Simulation summary

theta-Al2O3 [C2/m], vacancy of Al next to interstitial H, charge 0, spin 1, on the Al site with 4 O at a mean 1.77 Å, about C1 symmetry, nucleus: H with 1 O at 0.97 Å, part of the defect, 6.21 Å from the atom with the most spin | HSE06 | smallest-magnitude principal value of the ¹H hyperfine tensor: -1.46 MHz | median-magnitude eigenvalue of A(¹H): -2.08 MHz | ¹H A-tensor principal component of greatest magnitude: 3.36 MHz
zinc-blende GaP [F-43m], defect pair of a missing gallium atom and interstitial hydrogen, charge 0, spin 1, about C3v symmetry, nucleus: H with 1 P at 1.41 Å, part of the defect, 2.86 Å from the atom with the most spin | HSE06 | smallest-magnitude principal value of the ¹H hyperfine tensor: -0.04 MHz | median-magnitude eigenvalue of A(¹H): -0.04 MHz | ¹H A-tensor principal component of greatest magnitude: 1.89 MHz
MgO [Fm-3m], Li on Mg's site next to interstitial H, charge -1, spin 1/2, about C3v symmetry, nucleus: H with 1 Li at 1.69 Å, 3 O at 1.90 Å and 3 Mg at 1.97 Å, part of the defect and with the most spin | HSE06 (remark: this charge is never the stable one) | smallest-magnitude principal value of the ¹H hyperfine tensor: 1191 MHz | median-magnitude eigenvalue of A(¹H): 1191 MHz | ¹H A-tensor principal component of greatest magnitude: 1212 MHz